Calculated properties

AsClF6 (P1) by r2SCAN+D4 -> crystallographic density Dx 2.90 g/cc
ThMnH3 (P4/mmm) by r2SCAN -> crystallographic density Dx 9.21 g/cc, atomization energy per atom 3.42 eV/atom, density of states at the Fermi level 0.476 per eV per atom
HfCrSi (Pnma) by r2SCAN -> crystallographic density Dx 9.04 g/cc, E_hull (compound itself excluded from the hull) -27 meV atom⁻¹, atomization energy per atom 5.44 eV/atom, density of states at the Fermi level 0.53 per eV per atom
FeThO3F2 (C2/c) by r2SCAN -> crystallographic density Dx 6.17 g/cc, E_hull (compound itself excluded from the hull) 118 meV atom⁻¹, atomization energy per atom 5.96 eV/atom
La3RuI3 (P-31m) by r2SCAN+rVV10 -> crystallographic density Dx 5.71 g/cc, atomization energy per atom 4.50 eV/atom, density of states at the Fermi level 0.689 per eV per atom
TlLuHgSe3 (P-1) by rev-vdW-DF2 -> crystallographic density Dx 8.14 g/cc
Zr4Cd2Pb (Cmmm) by r2SCAN -> crystallographic density Dx 8.51 g/cc, E_hull (compound itself excluded from the hull) 49 meV atom⁻¹, atomization energy per atom 4.14 eV/atom, density of states at the Fermi level 0.60 per eV per atom
CaMg2BN3 (P4/mmm) by PBE -> crystallographic density Dx 2.68 g/cc, E_hull (compound itself excluded from the hull) 172 meV atom⁻¹, atomization energy per atom 4.65 eV/atom, density of states at the Fermi level 0.11 per eV per atom